DFT results

Compound; Symmetry; System; Functional; Remark; Conduction-band effective mass [m_0]
bismuth selenoiodide; Pnma; on the lattice of BiSI; r2SCAN+D3(BJ); -; 0.29
Ge3Si3N8; Cc; -; r2SCAN+D3(BJ)-ATM; -; 0.37
Zn2SSe; P3m1; -3.6% biaxial strain in the (0001) plane; rVV10; -; 0.12
Al2Ga3InP6; P-4m2; -; PBEsol; -; 0.34
Ge4SnSiN8; R3m; -; revPBE; -; 0.20
LiBS2; R3m; -; PBE; -; 0.49
Be2CaN2; P-3m1; -; WC; -; 0.64
titanium orthosilicate; Pnc2; -; r2SCAN; -; 2.34
KCO2; C2/m; -; rev-vdW-DF2; -; 3.30
GaInY3N5; R3m; -; LDA; -; 0.42
ZrSi5N8; I-4; -; GFN1-xTB (tight binding); -; 4.14
yttrium tantalate; Cmmm; -; r2SCAN; doubtful; 0.89